Simulation summary

formula	symmetry	case	theory	remark	result
cubic perovskite SnSrO3	-	uniaxially strained by +2% along [111]	PET-OMat-S+D3(BJ) (machine-learned potential)	-	elastic strain energy 3.394 meV atom⁻¹; tension-positive uniaxial stress 3.981 GPa
NiAs-type BaO	-	uniaxially strained by -0.8% along [1-100]	SevenNet-l3i5+D3(BJ) (machine-learned potential)	-	elastic strain energy 0.331 meV atom⁻¹; tension-positive uniaxial stress -0.633 GPa
cubic Ti-Pt-Al compound TiPtAl2	Fm-3m	uniaxially strained by +0.5% along [110]	EAM (force field)	-	elastic strain energy -5.479 meV atom⁻¹; tension-positive uniaxial stress -6.713 GPa
orthorhombic SnSiO4	Cmmm	biaxial ε∥ = -0.75%, (001) plane	PET-OMat-S (machine-learned potential)	-	elastic strain energy 1.379 meV atom⁻¹; mean in-plane stress σ∥ (positive = tensile) -2.915 GPa
Sr2MgGe2O7	P-421m	+1% uniaxial strain along [001]	PET-MAD-S 1.6 (machine-learned potential)	-	elastic strain energy 0.506 meV atom⁻¹; tension-positive uniaxial stress 1.112 GPa
zinc-blende GaN	F-43m	+2.25% uniaxial strain along [001], other dimensions held	GFN1-xTB (tight binding)	-	elastic strain energy 2.963 meV atom⁻¹; tension-positive uniaxial stress 3.214 GPa
GeSiN2O	P21	+1% biaxial strain in the (100) plane	MACE-MPA-0 (machine-learned potential)	-	elastic strain energy 1.648 meV atom⁻¹; mean in-plane stress σ∥ (positive = tensile) 1.977 GPa
tetragonal Fe-Co-Ni compound Fe2Co2Ni	I4mm	[110], [001] shear strain component = +3.6%	MACE-MPA-0 (machine-learned potential)	-	elastic strain energy 6.124 meV atom⁻¹; shear stress 4.706 GPa
monoclinic SnGeSb2Te5	Cm	uniaxially strained by +1% along [001]	r2SCAN	-	elastic strain energy 0.307 meV atom⁻¹; tension-positive uniaxial stress 0.330 GPa
dhcp Pd	P63/mmc	+3% biaxial strain in the (0001) plane, other dimensions held	PET-OMat-S (machine-learned potential)	-	elastic strain energy 27.48 meV atom⁻¹; mean in-plane stress σ∥ (positive = tensile) 8.776 GPa
K2PdF4	I4/mmm	-1% biaxial strain in the (001) plane	PET-OMat-S (machine-learned potential)	-	elastic strain energy 0.938 meV atom⁻¹; mean in-plane stress σ∥ (positive = tensile) -0.859 GPa
tetragonal magnesium zinc oxide MgZnO2	P4/mmm	biaxial ε∥ = -2.25%, (100) plane	LDA	-	elastic strain energy 12.41 meV atom⁻¹; mean in-plane stress σ∥ (positive = tensile) -9.099 GPa
trigonal MoWS2Se2	P3m1	biaxial ε∥ = -3%, (0001) plane	PBE+D3(BJ)	-	elastic strain energy 28.64 meV atom⁻¹; mean in-plane stress σ∥ (positive = tensile) -8.714 GPa
alpha-Sb2O3	-	biaxial ε∥ = +1%, (001) plane	r²SCAN+D3(BJ)	-	elastic strain energy 0.306 meV atom⁻¹; mean in-plane stress σ∥ (positive = tensile) 0.517 GPa
tetragonal thallium tantalum niobium oxide Tl2TaNbO6	P4/mmm	uniaxially strained by +3% along [110]	LDA	doubtful: it includes the strain energy of another functional's geometry	elastic strain energy 13.40 meV atom⁻¹
monoclinic cesium strontium chloride CsSrCl3	Cm	uniaxially strained by -1.5% along [100]	PBEsol	-	elastic strain energy 0.457 meV atom⁻¹; tension-positive uniaxial stress -0.250 GPa